First-principles data

Calculations on Hf4IrTl in P4/mmm with r2SCAN yield a density ρ of 14.92 g/cm³, an energy above the lowest-energy combination of other phases of 40 meV/atom, a cohesive energy of 6.16 eV/atom and a DOS(EF) of 0.55 per eV per atom.
With r2SCAN, we obtain for SrSn2Br6 in C2/m a maximum eigenvalue of the hole effective-mass tensor of 11.24 m_0, a separation ΔE between the top valence band and the next lower band at the hole band edge of 0.42 eV, a minimum interband spacing to the next-higher band over near-edge electron states of 0.54 eV, a minimum VB1–VB2 splitting over states near the VBM of 0.00 eV, a splitting between the spin-up and spin-down conduction band minima of 0.00 eV and an energy separation between the VBM and the opposite-spin valence band edge of 0.00 eV.
With r2SCAN, we obtain for LuYIr2 in Fm-3m a largest atomic magnetic moment of 0.10 μ_B, a μ_0M_s of 0.02 T, a Fermi-level spin polarization magnitude of 26 % and an energy of the lowest non-ferromagnetic order relative to the ferromagnetic state of 1 meV per magnetic atom.
Calculations on LuNiB4 in Cmmm with r2SCAN yield a formation energy per atom of -0.59 eV/atom.
With PBE-D4, we obtain for CHA zeolite SiO2 containing 2 –CF2– linkages a static relative permittivity of 3.01, a H2O binding energy (BE) of 41.6 kJ/mol and a density ρ of 1.60 g/cm³.
Calculations on NaGa2F7 in Imma with r2SCAN yield a density ρ of 3.63 g/cm³, an energy above the lowest-energy combination of other phases of 20 meV/atom and a cohesive energy of 4.22 eV/atom.
With r2SCAN+rVV10, we obtain for LiMgCl3 in P-31m a formation energy per atom of -2.11 eV/atom.
Calculations on the (111) LaPt3 surface in Pm-3m with PBE yield a surface energy per unit area of 1.17 J/m².